Calculated properties

r²SCAN gives AlTi (P4/mmm, #123) (L1_0 structure, deformed only along the normal to (110), lattice in the plane held) (remark: past the first instability in r2SCAN) a shortest Ti-Al distance (among the unstrained crystal's neighbours, at the highest stress) of 3.07 Å and a longest Ti-Al distance (among the unstrained crystal's neighbours, at the highest stress) of 3.07 Å.

r²SCAN gives Ti substituting for Al at the Σ5 (310)[001] symmetric tilt grain boundary in θ-CuAl2 (boundary loaded with 2.2 solute atoms per nm²) (remark: may include another fault beside the boundary) a shortest Ti-Al distance of 2.71 Å, a shortest Ti-Cu distance of 2.91 Å, a Bader charge of the Ti solute of 1.06 e and an expansion normal to the boundary, relative to the clean one of -0.02 Å.